The reaction O-[C3H9Si]* + Y(MeCp)3 → O-Y(MeCp)2* + [C3H9Si]MeCp (Y(MeCp)3 = tris(methylcyclopentadienyl)yttrium) at a full inhibitor layer of (dimethylamino)trimethylsilane (bound by SiMe3(NMe2) + H* → SiC3H9* + C2H7N; 2.5 per nm²) on amorphous HfO$_{2}$ surface bearing 6.7 OH groups per nm² (1.19 nm² supercell, gas pressure 10 Pa) was studied in transition-state theory on HSE06-D3(BJ)//r2SCAN+rVV10 (remark: not checked against measurements; from a constrained structure, not a true saddle; one patch of a glass that a learned potential made; with estimated vibrations), where its log10[k(250 °C)/s⁻¹] for the adsorbed precursor state reacting equals -27.2.

The reaction Ru(tmm)(CO)3 → Ru(tmm)(CO)2* + CO* (Ru(tmm)(CO)3 = tricarbonyl(trimethylenemethane)ruthenium) at a full inhibitor layer of butylsilane (bound by SiH3(nBu) → SiC4H11* + ½ H2; 5.6 per nm²), less one molecule per cell, on TiN (100), bare (cell footprint 1.78 nm²) was studied in optB88-vdW//r2SCAN+rVV10 (remark: not checked against measurements), where its reaction energy from the separated reactants to the adsorbed products equals 1.15 eV.

Within transition-state theory on rev-vdW-DF2//r2SCAN+rVV10, MoO2Cl2 adsorbed on a full inhibitor layer of (dimethylamino)trimethylsilane (bound by SiMe3(NMe2) → SiC5H14N* + ½ H2; 1.9 per nm²) on bare Cu(110) (1.08 nm² cell, gas at 10 Pa) (remark: not checked against measurements; with estimated vibrations) is found to have a log10 θ$_{eq}$ of the intact molecule at 400 °C, neglecting reactions of -4.0.

Bis(ethylcyclopentadienyl)ruthenium adsorbed on a full inhibitor layer of aniline (bound by aniline → C6H6N* + ½ H2; 3.0 per nm²), less one molecule per cell, on bare Rh(111) slab (cell footprint 0.99 nm²) was studied in r2SCAN+rVV10 (remark: not checked against measurements; r2SCAN+rVV10's magnetism here may be an artefact), where its energy of molecular adsorption, with negative values meaning bound equals -1.17 eV.

The reaction [C4H9S]* + MoOF4 → F* + [C4H9S]MoOF3* at a full inhibitor layer of butanethiol (bound by BuSH → C4H9S* + ½ H2; 6.1 per nm²) on bare W(110) (1.48 nm² cell) was studied in r2SCAN+rVV10 (remark: not checked against measurements), where its reaction energy from the separated reactants to the adsorbed products equals -1.79 eV.

The reaction O-[C3H9Si]* + Co(iPr-amd)2 → O-Co(iPr-amd)* + [C3H9Si]iPr-amd (Co(iPr-amd)2 = bis(N,N'-diisopropylacetamidinato)cobalt) at a full inhibitor layer of (dimethylamino)trimethylsilane (bound by SiMe3(NMe2) + H* → SiC3H9* + C2H7N; 2.8 per nm²) on amorphous SiO$_{2}$ surface bearing 4.1 OH groups per nm² (1.45 nm² supercell, gas pressure 10 Pa) was studied in transition-state theory on r2SCAN+rVV10 (remark: not checked against measurements; a higher saddle may lie on the way; from a constrained structure, not a true saddle; its electronic state is in doubt; one patch of a glass that a learned potential made; the slab has a lower form; with estimated vibrations), where its log10 of the net turnover frequency in s⁻¹ at 150 °C, neglecting competing reactions equals -33.5, its log10 of the net turnover frequency in s⁻¹ at 250 °C, neglecting competing reactions equals -28.6 and its log10 of the net turnover frequency in s⁻¹ at 350 °C, neglecting competing reactions equals -25.3.

Tricarbonyl(trimethylenemethane)ruthenium adsorbed on bare Ta(110) slab (cell footprint 1.23 nm²) was studied in transition-state theory on rev-vdW-DF2//r2SCAN+rVV10 (remark: this method missed its lab check on desorption; the adsorbed molecule has a nearly broken bond), where its molecular desorption activation energy from the local Arrhenius slope at 250 °C equals 7.15 eV, its log10 of the rate coefficient for molecular desorption in s⁻¹ at 150 °C equals -64.9, its log10 of the rate coefficient for molecular desorption in s⁻¹ at 250 °C equals -48.6, its log10 of the rate coefficient for molecular desorption in s⁻¹ at 350 °C equals -37.5 and its log10 of the rate coefficient for molecular desorption in s⁻¹ at 450 °C equals -29.6.

Within transition-state theory on rev-vdW-DF2//r2SCAN+rVV10, the reaction O-H* + MoO2Cl2 → O-MoO2Cl* + HCl at a full inhibitor layer of trimethoxy(propyl)silane (bound by Si(nPr)(OMe)3 + H* → SiC5H13O2* + CH4O; 2.0 per nm²) on amorphous WO$_{3}$ slab with a surface OH density of 4.1 per nm², modeling the native oxide on tungsten (1.46 nm² supercell, gas pressure 10 Pa) (remark: not checked against measurements; a product has no bond to the surface, and might desorb; a surface atom is drawn up, over an unknown barrier; from a constrained structure, not a true saddle; one patch of a glass that a learned potential made; with estimated vibrations) is found to have a log10 of the reverse rate constant in s⁻¹ at 400 °C of 9.7.

The reaction Mo(PhEt)(PhEt·H)* + H2 → MoH(PhEt)(PhEt·H)* + H* (with that H on an atom that held the fragment) on β-Si3N4(0001) with 6.0 OH and 6.0 NH per nm², carrying the product of O-H* + Mo(PhEt)2 → O-Mo(PhEt)(PhEt·H)* (1.50 nm² supercell, gas pressure 10 Pa) was studied in transition-state theory on optB88-vdW//r2SCAN+rVV10 (remark: not checked against measurements; a lower path may exist; the reference surface relaxed to a lower form; the slab has a lower form; the surface rearranged as it relaxed), where its Arrhenius activation energy of the surface reaction starting from the adsorbed state at 250 °C equals 0.90 eV, its log10[k(250 °C)/s⁻¹] for the adsorbed precursor state reacting equals 2.1 and its log10 of the site-normalized forward reaction rate in s⁻¹ at 250 °C, treating the reaction as irreversible equals -5.4.

Within transition-state theory on HSE06-D3(BJ)//r2SCAN+rVV10, tetrakis(dimethylamido)hafnium adsorbed on a full inhibitor layer of butanethiol (bound by BuSH + OH* → C4H9S* + H2O; 5.8 per nm²), less one molecule per cell, on hydroxylated (0001) surface of hexagonal La$_{2}$O$_{3}$ with 10.0 OH groups per nm² (1.20 nm² supercell, gas pressure 10 Pa) (remark: not checked against measurements; the slab has a lower form; the surface has many forms, and lower ones may exist; with estimated vibrations) is found to have a log10 θ$_{eq}$ of the intact molecule at 250 °C, neglecting reactions of -8.9.

The reaction Mo(CO)6 → Mo(CO)5* + CO on H-capped germanium (100)-(2×1) surface, one H on each atom of the dimers (1.28 nm² supercell, gas pressure 10 Pa) was studied in transition-state theory on HSE06-D3(BJ)//r2SCAN+rVV10 (remark: r2SCAN+rVV10 missed its lab check on sticking probabilities), where its Arrhenius activation energy of the surface reaction starting from the adsorbed state at 250 °C equals 1.30 eV, its log10[k(250 °C)/s⁻¹] for the adsorbed precursor state reacting equals 1.1, its log10 of the reverse rate constant in s⁻¹ at 250 °C equals 6.5 and its log10 of the probability of reaction per gas-surface collision at 250 °C equals -10.9.

The reaction Mo(cht)(CO)2* + H2 → MoH(CO)2(cht·H)* (with further changes of bonds) on a-Ta$_{2}$O$_{5}$ (4.7 OH nm⁻²) bearing Mo(cht)(CO)$_{2}$* from Mo(cht)(CO)$_{3}$ → Mo(cht)(CO)$_{2}$* + CO (cell footprint 1.27 nm²) was studied in r2SCAN+rVV10 (remark: one patch of a glass that a learned potential made; other bonds change too; the slab has a lower form), where its Bader partial charge on the reacting Mo atom in the transition-state structure equals 1.52 e and its Bader partial charge on the reacting C atom in the transition-state structure equals -0.18 e.

Within r2SCAN+rVV10, bis(acetylacetonato)dioxomolybdenum adsorbed on bare Ru(0001) (1.57 nm² cell) (remark: a bond of the adsorbed molecule is much longer than in the gas) is found to have a nearest-neighbor distance from the molecule's Mo to surface Ru of 2.72 Å, a nearest-neighbor distance from the molecule's O to surface Ru of 2.01 Å, a nearest-neighbor distance from the molecule's C to surface Ru of 2.22 Å, a maximum adsorption-induced Mo–O bond stretching in the molecule of 21 % and a net molecular charge in the adsorbed state (Bader partitioning) of -1.15 e.

The reaction N-H* + Ru(dmbd)(CO)3 → N-Ru(CO)3(dmbd·H)* (Ru(dmbd)(CO)3 = tricarbonyl(2,3-dimethylbutadiene)ruthenium) on Si(100)-(2×1), with one NH2 and one H on each dimer, and every NH2 on the same side of the row (1.18 nm² cell, gas at 10 Pa) was studied in transition-state theory on optB88-vdW//r2SCAN+rVV10 (remark: r2SCAN+rVV10 missed its lab check on sticking probabilities; a lower path may exist; the product can fall back, so it assumes a further step that takes 1 s; with estimated vibrations), where its log10 of the net turnover frequency in s⁻¹ at 150 °C, neglecting competing reactions equals -18.5, its log10 of the net turnover frequency in s⁻¹ at 250 °C, neglecting competing reactions equals -17.8, its log10 of the net turnover frequency in s⁻¹ at 350 °C, neglecting competing reactions equals -17.3 and its log10 of the net turnover frequency in s⁻¹ at 450 °C, neglecting competing reactions equals -16.9.

The initial uptake of Mo(CO)6 with no inhibitor on bare molybdenum (110) vs. F-terminated amorphous HfO$_{2}$ (6.7 F per nm²) (precursor pressure at the surface 10 Pa) was studied in transition-state theory on optB88-vdW//r2SCAN+rVV10 (no better than guessing on published processes) (remark: r2SCAN+rVV10 missed its lab check on sticking probabilities; first steps on ideal surfaces, not a film's selectivity; one patch of a glass that a learned potential made; the slab has a lower form; this approach missed its lab check on selectivity; uptake on Mo(110) may be too high), where its log10(r(Mo(110))/r(fluorinated HfO$_{2}$)) at 150 °C equals 10.6, its log10(r(Mo(110))/r(fluorinated HfO$_{2}$)) at 250 °C equals 9.5 and its log10(r(Mo(110))/r(fluorinated HfO$_{2}$)) at 350 °C equals 8.7.

Within rev-vdW-DF2//r2SCAN+rVV10, the reaction Ru(EtCp)(dmpd) → C14H19Ru* + H* (by C-H scission, on the surface's metal atoms; Ru(EtCp)(dmpd) = (2,4-dimethylpentadienyl)(ethylcyclopentadienyl)ruthenium) on bare TaN(100) (cubic, distorted) (cell footprint 1.54 nm²) (remark: r2SCAN+rVV10 missed its lab check on barriers; a higher saddle may lie on the way; a structure isn't fully relaxed; crowded by its periodic images; its electronic state is in doubt; other bonds change too; the adsorbed molecule has a nearly broken bond; the ideal slab's distortion is peculiar to this cell) is found to have a barrier height measured from the adsorbed state of 1.56 eV.

The reaction MoF6 → MoF4* + F* + F* at a full inhibitor layer of butanethiol (bound by BuSH → C4H9S* + ½ H2; 5.9 per nm²) on bare Mo(110) slab (cell footprint 1.54 nm²) was studied in r2SCAN+rVV10 (remark: not checked against measurements; the inhibitors move aside, over an unknown barrier), where its reaction energy from the separated reactants to the adsorbed products equals -1.82 eV.

The reaction HfCl4 → HfCl3* + Cl* at a full inhibitor layer of trimethoxy(propyl)silane (bound by Si(nPr)(OMe)3 → SiC6H15O3* + ½ H2; 1.4 per nm²), less one molecule per cell, on bare Co(0001) slab (cell footprint 1.47 nm²) was studied in optB88-vdW//r2SCAN+rVV10 (remark: not checked against measurements; from a constrained structure, not a true saddle), where its transition-state energy relative to the separated reactants equals -2.03 eV, its barrier height measured from the adsorbed state equals 0.16 eV and its change in transition-state energy on inhibition, inhibited minus uninhibited, most favourable site on each surface equals -0.28 eV.

The initial uptake of tetrakis(tert-butoxo)hafnium with no inhibitor on bare Cu(111) as against amorphous InGaZnO$_{4}$ with 6.9 × 10¹⁴ OH/cm² (precursor pressure at the surface 10 Pa) was studied in transition-state theory on r2SCAN+rVV10 (no better than guessing on published processes) (remark: this method missed its lab check on sticking probabilities; first steps on ideal surfaces, not a film's selectivity; one patch of a glass that a learned potential made; the slab has a lower form; this approach missed its lab check on selectivity; uptake on InGaZnO4 may be too high), where its base-10 logarithm of the uptake rate on Cu(111) relative to InGaZnO$_{4}$ at 150 °C equals 0.0 and its base-10 logarithm of the uptake rate on Cu(111) relative to InGaZnO$_{4}$ at 250 °C equals -1.0.

Bis(acetylacetonato)dicarbonylruthenium adsorbed on wurtzite CoO(0001) with 5.7 bridging OH per nm² (a model of native cobalt oxide) (1.40 nm² supercell, gas pressure 10 Pa) was studied in transition-state theory on optB88-vdW//r2SCAN+rVV10 (remark: not checked against measurements; a lower, reacted state exists; this method nearly closes the oxide's gap), where its log10 θ$_{eq}$ of the intact molecule at 250 °C, neglecting reactions equals -5.0.

The reaction O-H* + MoO2Cl2 → O-MoO2Cl* + HCl at a full inhibitor layer of (dimethylamino)dimethyl(octyl)silane (bound by SiMe2(nOct)(NMe2) + H* → SiC10H23* + C2H7N; 2.7 per nm²) on amorphous Al$_{2}$O$_{3}$ surface bearing 7.2 OH groups per nm² (1.11 nm² supercell, gas pressure 10 Pa) was studied in transition-state theory on optB88-vdW//r2SCAN+rVV10 (remark: not checked against measurements; an unconfirmed saddle; one patch of a glass that a learned potential made; the slab has a lower form; with estimated vibrations), where its Arrhenius activation energy of the surface reaction starting from the adsorbed state at 400 °C equals 1.41 eV, its log10[k(400 °C)/s⁻¹] for the adsorbed precursor state reacting equals 0.2 and its log10 of the probability of reaction per gas-surface collision at 400 °C equals -11.2.

Within r2SCAN+rVV10, the reaction O-[C4H12NSi]* + Hf(NMe2)4 → O-Hf(NMe2)3* + [C4H12NSi]NMe2 (Hf(NMe2)4 = tetrakis(dimethylamido)hafnium) at a full inhibitor layer of bis(dimethylamino)dimethylsilane (bound by SiMe2(NMe2)2 + H* → SiC4H12N* + C2H7N; 2.0 per nm²) on amorphous MoO$_{3}$ with 4.1 OH/nm² (model of the native oxide on Mo) (cell footprint 1.46 nm²) (remark: not checked against measurements; a structure isn't fully relaxed; one patch of a glass that a learned potential made) is found to have a reaction energy from the separated reactants to the adsorbed products of -1.45 eV.

The reaction Ru(C5H5)* + H2 → RuH* + CpH on AlN(0001), with NH2 on three in four of the top Al atoms and NH3 on the rest, carrying the product of N-H* + RuCp2 → N-Ru(C5H5)* + CpH (1.00 nm² supercell, gas pressure 10 Pa) was studied in transition-state theory on optB88-vdW//r2SCAN+rVV10 (remark: not checked against measurements; a structure isn't fully relaxed; the polar slab has an unscreened field; the reference surface relaxed to a lower form), where its Arrhenius desorption energy E$_{des}$ of the gaseous product, T = 250 °C equals 2.19 eV and its lg(k$_{des}$/s⁻¹) for gaseous product desorption, T = 250 °C equals -3.1.

The reaction MoO2Cl2 → MoO2Cl* + Cl* at a full inhibitor layer of bis(dimethylamino)dimethylsilane (bound by SiMe2(NMe2)2 → SiC4H12N* + C2H6N*; 1.3 per nm²), less one molecule per cell, on bare C54-TiSi$_{2}$(001) slab (cell footprint 1.57 nm²) was studied in optB88-vdW//r2SCAN+rVV10 (remark: not checked against measurements; its electronic state is in doubt; other bonds change too; the slab has a lower form), where its reaction energy from the separated reactants to the adsorbed products equals -6.23 eV.